First-principles data

formula, case, theory, remark, result
"bare WC(0001), ending in W", "ordered monolayer of the carboxylic acid C5H10O2 (R-COOH → RCOO* + ½ H2, R = butyl), 3.9 molecules per nm², 2 per cell", rev-vdW-DF2, not checked against measurements, work function of the uncoated surface 5.12 eV
Sc(cyclo[CCHCHCHCH])(Me-amd)Cp adsorbed on Sc/Si-terminated ScSi(010) (axes c < a < b), "Me-amd: N,N'-dimethylacetamidinate", RPBE//rev-vdW-DF2, "the same calculation in rev-vdW-DF2 missed its lab check; an adsorbate's ring lies on the surface, and has nearly left its metal", "formation energy (against Sc(s), CH4(g), NH3(g) and H2(g)) 15.13 eV"
W vacancy (V_W) close to the interface between h-BN and the underlying monolayer WSe2, "3.2 Å into the monolayer WSe2 from interface 2, at a site bonded to 6 Se", TASK, one site in one model; one charge is only metastable; includes a wider rearrangement of the stack; the carrier is trapped on other atoms nearby; not converged with the cell's size; the same calculation in HSE06 missed its lab check, transition level above valence band of monolayer WSe2 (-2/-3) 1.97 eV
hydroxyl-terminated hexagonal La2O3(0001) with a surface OH density of 10.0 nm⁻², "band of the O-H stretch of OH bonded to three La (3 modes per cell) at the reacting site before the step O-H* + HfCl4 → O-HfCl3* + HCl, 1.2 nm² cell", PBEsol, such values missed their lab check in r2SCAN+rVV10; one of several forms of this termination, harmonic wavenumber (intensity-weighted mean) 3717 cm-1